We ran r2SCAN+rVV10 on monoclinic C10H11F3O2S (space group No. 4) and found that its formation energy is -0.45 eV per atom.
We ran r2SCAN on tetragonal Ca5Pd2Au (space group No. 140) and found that its nearest neighbours (Pd–Pd) is 2.73 Å, its nearest neighbours (Ca–Pd) is 3.00 Å and its nearest neighbours (Ca–Au) is 3.26 Å.
We ran r2SCAN+rVV10 on Fr2RbSbBr6 (space group Fm-3m) and found that its electron density of states mass is 1.4 m_e, its effective density of conduction states at 300 K is 4.1e+19 per cm³, its distance to the next conduction band is 0.43 eV, its hole mass is 1.5 m_e, its hole density of states mass is 3.4 m_e and its effective density of valence states at 300 K is 1.6e+20 per cm³.
When monoclinic Ag3GeF7 (space group No. 8) is calculated with r2SCAN, the mean Bader charge (Ag) is 0.80 e, the mean Bader charge (Ge) is 2.78 e and the mean Bader charge (F) is -0.74 e.
We ran r2SCAN on orthorhombic LiYbSb (space group No. 62) and found that its mean Bader basin volume (Li) is 3.7 Å³, its mean Bader basin volume (Yb) is 19.1 Å³ and its mean Bader basin volume (Sb) is 48.2 Å³.
When monoclinic Pd(SO4)2 (space group No. 12) is calculated with GW (G₀W₀@r2SCAN), the calculated band gap is 3.37 eV.
When K2IrTe3O12 (space group C2/m) is calculated with HSE06, the calculated band gap is 1.70 eV.
When CsSb2F7 (space group C2/c) is calculated with r2SCAN, the distance to the next valence band is 0.15 eV.
When SeF (space group P1) is calculated with r2SCAN+rVV10, the mean Bader charge (Se) is 0.67 e and the mean Bader charge (F) is -0.67 e.
When MgVB4 (space group P6/mmm) is calculated with r2SCAN (remark: With all its spins parallel, the crystal lies 41 meV per spin above this order in r2SCAN, which is far less than in the model. So its spins don't follow the model, and none of these values can be relied on), the Curie Weiss temperature is -448 K.
We ran r2SCAN+U+rVV10 on triclinic RbFe2AuCl8 (space group No. 2) and found that its Neel temperature is 21 K, its mean field temperature is 32 K, its Curie Weiss temperature is -41 K, its magnon bandwidth is 3.7 meV, its fastest magnon speed is 2.5 km/s and its slowest magnon speed is 0.45 km/s.
We ran r2SCAN shifted to the HSE06 gap on NaTbS2 (space group R-3m) (remark: 4f levels left out) and found that its onset of direct absorption at 1 per μm is 4.03 eV, its calculated onset above band gap is 0.85 eV, its onset of direct absorption at 10 per μm is 4.07 eV, its direct absorption at 589 nm is 0.00 per μm and its efficiency of an ideal solar cell 0.5 μm thick by direct absorption is 0.0 %.
We ran r2SCAN on monoclinic Ac(HF)(BF4)2F (space group No. 11) and found that its electron density of states mass is 0.61 m_e, its effective density of conduction states at 300 K is 1.2e+19 per cm³, its distance to the next conduction band is 0.97 eV, its hole mass is 7.2 m_e, its hole density of states mass is 11 m_e and its effective density of valence states at 300 K is 8.7e+20 per cm³.
We ran r2SCAN on hexagonal AgZn3 (space group No. 194) and found that its permittivity at 633 nm (ε1) is -1.3 and its permittivity at 633 nm (ε2) is 26.
When rhombohedral Sc3Mn7B2 (space group No. 166) is calculated with r2SCAN, the states at the Fermi level per eV per atom of its element (Sc 3d) is 0.74, the states at the Fermi level per eV per atom of its element (Mn 3d) is 0.56 and the states at the Fermi level per eV per atom of its element (B 2p) is 0.10.
We ran r2SCAN on orthorhombic thorium diarsenide (space group No. 62) and found that its absorption of a small sphere in water (400 to 700 nm) is 9.1 μm²/μm³ and its absorption of a small sphere in water (700 to 1350 nm) is 2.2 μm²/μm³.